DFT results

Zr2RuPdSb2 (I-42d), conduction-band electrons; r2SCAN+SOC (remark: The undoped crystal's own electrons and holes change the coefficient by 10 μV/K or more up to 10¹⁸ per cm³ at 900 K, and the second set's often at heavier doping and lower temperature too. Those values hang on the gap, and on giving electrons and holes the same relaxation time. HSE06 gives these bands a gap of 1.14 eV); Seebeck coefficient at 600 K and a carrier concentration of 1e+18 cm⁻³ -623 μV K⁻¹; Seebeck coefficient at 600 K and a carrier concentration of 1e+19 cm⁻³ -426 μV K⁻¹; Seebeck coefficient at 600 K and a carrier concentration of 1e+20 cm⁻³ -234 μV K⁻¹; Seebeck coefficient at 600 K and a carrier concentration of 1e+21 cm⁻³ -83 μV K⁻¹
Rb3NaBe2F8 (P-3m1), conduction-band electrons; HSE06+SOC; Seebeck coefficient at 600 K and a carrier concentration of 1e+18 cm⁻³ -499 μV K⁻¹; Seebeck coefficient at 600 K and a carrier concentration of 1e+19 cm⁻³ -303 μV K⁻¹; Seebeck coefficient at 600 K and a carrier concentration of 1e+20 cm⁻³ -128 μV K⁻¹
Sr4Al6O12S (I-43m), holes; r2SCAN+SOC (remark: The holes are so heavy that they may hop rather than move in bands, which the calculation assumes); Seebeck coefficient at 600 K and a carrier concentration of 1e+18 cm⁻³ 818 μV K⁻¹; Seebeck coefficient at 600 K and a carrier concentration of 1e+19 cm⁻³ 620 μV K⁻¹; Seebeck coefficient at 600 K and a carrier concentration of 1e+20 cm⁻³ 421 μV K⁻¹; Seebeck coefficient at 600 K and a carrier concentration of 1e+21 cm⁻³ 218 μV K⁻¹
Cu2InBSe4 (I-4), electrons; r2SCAN+SOC; Seebeck coefficient at 600 K and a carrier concentration of 1e+18 cm⁻³ -319 μV K⁻¹; Seebeck coefficient at 600 K and a carrier concentration of 1e+19 cm⁻³ -145 μV K⁻¹; Seebeck coefficient at 600 K and a carrier concentration of 1e+20 cm⁻³ -66 μV K⁻¹
CaCu2S2 (P-3m1), electrons; HSE06+SOC; Seebeck coefficient at 600 K and a carrier concentration of 1e+18 cm⁻³ -397 μV K⁻¹; Seebeck coefficient at 600 K and a carrier concentration of 1e+19 cm⁻³ -209 μV K⁻¹; Seebeck coefficient at 600 K and a carrier concentration of 1e+20 cm⁻³ -81 μV K⁻¹
AgCu2PSe4 (I-42m), conduction-band electrons; HSE06+SOC; Seebeck coefficient at 600 K and a carrier concentration of 1e+18 cm⁻³ -367 μV K⁻¹; Seebeck coefficient at 600 K and a carrier concentration of 1e+19 cm⁻³ -199 μV K⁻¹; Seebeck coefficient at 600 K and a carrier concentration of 1e+20 cm⁻³ -126 μV K⁻¹; Seebeck coefficient at 600 K and a carrier concentration of 1e+21 cm⁻³ -69 μV K⁻¹
RbYS2 (R-3m), p-type transport; r2SCAN+SOC; Seebeck coefficient at 600 K and a carrier concentration of 1e+18 cm⁻³ 655 μV K⁻¹; Seebeck coefficient at 600 K and a carrier concentration of 1e+19 cm⁻³ 458 μV K⁻¹; Seebeck coefficient at 600 K and a carrier concentration of 1e+20 cm⁻³ 268 μV K⁻¹; Seebeck coefficient at 600 K and a carrier concentration of 1e+21 cm⁻³ 114 μV K⁻¹
Ba4P2O (Cmce), electrons; HSE06+SOC; Seebeck coefficient at 600 K and a carrier concentration of 1e+18 cm⁻³ -505 μV K⁻¹; Seebeck coefficient at 600 K and a carrier concentration of 1e+19 cm⁻³ -308 μV K⁻¹; Seebeck coefficient at 600 K and a carrier concentration of 1e+20 cm⁻³ -131 μV K⁻¹; Seebeck coefficient at 600 K and a carrier concentration of 1e+21 cm⁻³ -50 μV K⁻¹
CsClO3 (R3m), p-type transport; HSE06+SOC; Seebeck coefficient at 600 K and a carrier concentration of 1e+18 cm⁻³ 755 μV K⁻¹; Seebeck coefficient at 600 K and a carrier concentration of 1e+19 cm⁻³ 556 μV K⁻¹; Seebeck coefficient at 600 K and a carrier concentration of 1e+20 cm⁻³ 359 μV K⁻¹; Seebeck coefficient at 600 K and a carrier concentration of 1e+21 cm⁻³ 170 μV K⁻¹
Sr5Bi3F (I4/mcm), conduction-band electrons; r2SCAN+SOC (remark: The undoped crystal's own electrons and holes change the coefficient by 10 μV/K or more up to 10¹⁸ per cm³ at 300 K, up to 10¹⁹ at 600 K and up to 10²⁰ at 900 K, and the second set's often at heavier doping and lower temperature too. Those values, of which some even have their sign reversed, hang on the gap, and on giving electrons and holes the same relaxation time. r2SCAN usually makes a gap too narrow. HSE06 gives these bands a gap of 0.01 eV); Seebeck coefficient at 600 K and a carrier concentration of 1e+18 cm⁻³ -32 μV K⁻¹; Seebeck coefficient at 600 K and a carrier concentration of 1e+19 cm⁻³ -171 μV K⁻¹; Seebeck coefficient at 600 K and a carrier concentration of 1e+20 cm⁻³ -153 μV K⁻¹; Seebeck coefficient at 600 K and a carrier concentration of 1e+21 cm⁻³ -55 μV K⁻¹
CaCO3-IIIb (P-1), p-type transport; r2SCAN+SOC; Seebeck coefficient at 600 K and a carrier concentration of 1e+18 cm⁻³ 760 μV K⁻¹; Seebeck coefficient at 600 K and a carrier concentration of 1e+19 cm⁻³ 562 μV K⁻¹; Seebeck coefficient at 600 K and a carrier concentration of 1e+20 cm⁻³ 364 μV K⁻¹; Seebeck coefficient at 600 K and a carrier concentration of 1e+21 cm⁻³ 168 μV K⁻¹
BaNiC2 (Amm2), conduction-band electrons; r2SCAN+SOC (remark: The undoped crystal's own electrons and holes change the coefficient by 10 μV/K or more up to 10¹⁸ per cm³ at 300 K, up to 10¹⁹ at 600 K and up to 10²⁰ at 900 K, and the second set's often at heavier doping and lower temperature too. Those values hang on the gap, and on giving electrons and holes the same relaxation time. r2SCAN usually makes a gap too narrow. HSE06 gives these bands a gap of 0.77 eV); Seebeck coefficient at 600 K and a carrier concentration of 1e+18 cm⁻³ -102 μV K⁻¹; Seebeck coefficient at 600 K and a carrier concentration of 1e+19 cm⁻³ -261 μV K⁻¹; Seebeck coefficient at 600 K and a carrier concentration of 1e+20 cm⁻³ -334 μV K⁻¹; Seebeck coefficient at 600 K and a carrier concentration of 1e+21 cm⁻³ -155 μV K⁻¹
BaSrMgBi2 (Cmc21), p-type transport; HSE06+SOC; Seebeck coefficient at 600 K and a carrier concentration of 1e+18 cm⁻³ 217 μV K⁻¹; Seebeck coefficient at 600 K and a carrier concentration of 1e+19 cm⁻³ 246 μV K⁻¹; Seebeck coefficient at 600 K and a carrier concentration of 1e+20 cm⁻³ 116 μV K⁻¹
BaCaGe (Pnma), electrons; r2SCAN+SOC (remark: The undoped crystal's own electrons and holes change the coefficient by 10 μV/K or more up to 10¹⁸ per cm³ at 600 K and up to 10¹⁹ at 900 K, and the second set's often at heavier doping and lower temperature too. Those values hang on the gap, and on giving electrons and holes the same relaxation time. r2SCAN usually makes a gap too narrow. HSE06 gives these bands a gap of 0.68 eV); Seebeck coefficient at 600 K and a carrier concentration of 1e+18 cm⁻³ -374 μV K⁻¹; Seebeck coefficient at 600 K and a carrier concentration of 1e+19 cm⁻³ -277 μV K⁻¹; Seebeck coefficient at 600 K and a carrier concentration of 1e+20 cm⁻³ -126 μV K⁻¹; Seebeck coefficient at 600 K and a carrier concentration of 1e+21 cm⁻³ -61 μV K⁻¹
K3PtH5 (P4/mbm), p-type transport; HSE06+SOC; Seebeck coefficient at 600 K and a carrier concentration of 1e+18 cm⁻³ 691 μV K⁻¹; Seebeck coefficient at 600 K and a carrier concentration of 1e+19 cm⁻³ 493 μV K⁻¹; Seebeck coefficient at 600 K and a carrier concentration of 1e+20 cm⁻³ 298 μV K⁻¹; Seebeck coefficient at 600 K and a carrier concentration of 1e+21 cm⁻³ 132 μV K⁻¹
ordered Mg0.8Hg0.2S (R3m), conduction-band electrons; r2SCAN+SOC; Seebeck coefficient at 600 K and a carrier concentration of 1e+18 cm⁻³ -436 μV K⁻¹; Seebeck coefficient at 600 K and a carrier concentration of 1e+19 cm⁻³ -243 μV K⁻¹; Seebeck coefficient at 600 K and a carrier concentration of 1e+20 cm⁻³ -77 μV K⁻¹
Ag3PSe4 (Pmn21), p-type transport; HSE06+SOC; Seebeck coefficient at 600 K and a carrier concentration of 1e+18 cm⁻³ 694 μV K⁻¹; Seebeck coefficient at 600 K and a carrier concentration of 1e+19 cm⁻³ 496 μV K⁻¹; Seebeck coefficient at 600 K and a carrier concentration of 1e+20 cm⁻³ 300 μV K⁻¹; Seebeck coefficient at 600 K and a carrier concentration of 1e+21 cm⁻³ 117 μV K⁻¹
Ba2CaGa2P4 (C2/m), p-type transport; r2SCAN+SOC (remark: The undoped crystal's own electrons and holes change the coefficient by 10 μV/K or more up to 10¹⁹ per cm³ at 600 K and up to 10²⁰ at 900 K, and the second set's often at heavier doping and lower temperature too. Those values, of which some even have their sign reversed, hang on the gap, and on giving electrons and holes the same relaxation time. r2SCAN usually makes a gap too narrow. HSE06 gives these bands a gap of 0.86 eV); Seebeck coefficient at 600 K and a carrier concentration of 1e+18 cm⁻³ 66 μV K⁻¹; Seebeck coefficient at 600 K and a carrier concentration of 1e+19 cm⁻³ 466 μV K⁻¹; Seebeck coefficient at 600 K and a carrier concentration of 1e+20 cm⁻³ 296 μV K⁻¹; Seebeck coefficient at 600 K and a carrier concentration of 1e+21 cm⁻³ 108 μV K⁻¹
ScGaO3 (P63cm), electrons; HSE06+SOC; Seebeck coefficient at 600 K and a carrier concentration of 1e+18 cm⁻³ -472 μV K⁻¹; Seebeck coefficient at 600 K and a carrier concentration of 1e+19 cm⁻³ -277 μV K⁻¹; Seebeck coefficient at 600 K and a carrier concentration of 1e+20 cm⁻³ -112 μV K⁻¹
MgZn2Te3 (Cc), conduction-band electrons; HSE06+SOC; Seebeck coefficient at 600 K and a carrier concentration of 1e+18 cm⁻³ -340 μV K⁻¹; Seebeck coefficient at 600 K and a carrier concentration of 1e+19 cm⁻³ -161 μV K⁻¹; Seebeck coefficient at 600 K and a carrier concentration of 1e+20 cm⁻³ -92 μV K⁻¹
K2ZnSb(SH)S3 (P-1), conduction-band electrons; HSE06+SOC; Seebeck coefficient at 600 K and a carrier concentration of 1e+18 cm⁻³ -670 μV K⁻¹; Seebeck coefficient at 600 K and a carrier concentration of 1e+19 cm⁻³ -472 μV K⁻¹; Seebeck coefficient at 600 K and a carrier concentration of 1e+20 cm⁻³ -280 μV K⁻¹; Seebeck coefficient at 600 K and a carrier concentration of 1e+21 cm⁻³ -108 μV K⁻¹
InSbSe (Cm), p-type transport; r2SCAN+SOC; Seebeck coefficient at 600 K and a carrier concentration of 1e+18 cm⁻³ 605 μV K⁻¹; Seebeck coefficient at 600 K and a carrier concentration of 1e+19 cm⁻³ 408 μV K⁻¹; Seebeck coefficient at 600 K and a carrier concentration of 1e+20 cm⁻³ 220 μV K⁻¹; Seebeck coefficient at 600 K and a carrier concentration of 1e+21 cm⁻³ 74 μV K⁻¹
ReO2F3 (P21/c), conduction-band electrons; r2SCAN+SOC (remark: The electrons are so heavy that they may hop rather than move in bands, which the calculation assumes); Seebeck coefficient at 600 K and a carrier concentration of 1e+18 cm⁻³ -850 μV K⁻¹; Seebeck coefficient at 600 K and a carrier concentration of 1e+19 cm⁻³ -652 μV K⁻¹; Seebeck coefficient at 600 K and a carrier concentration of 1e+20 cm⁻³ -454 μV K⁻¹; Seebeck coefficient at 600 K and a carrier concentration of 1e+21 cm⁻³ -254 μV K⁻¹
perovskite NaMgH3, conduction-band electrons; r2SCAN+SOC; Seebeck coefficient at 600 K and a carrier concentration of 1e+18 cm⁻³ -570 μV K⁻¹; Seebeck coefficient at 600 K and a carrier concentration of 1e+19 cm⁻³ -375 μV K⁻¹; Seebeck coefficient at 600 K and a carrier concentration of 1e+20 cm⁻³ -201 μV K⁻¹; Seebeck coefficient at 600 K and a carrier concentration of 1e+21 cm⁻³ -110 μV K⁻¹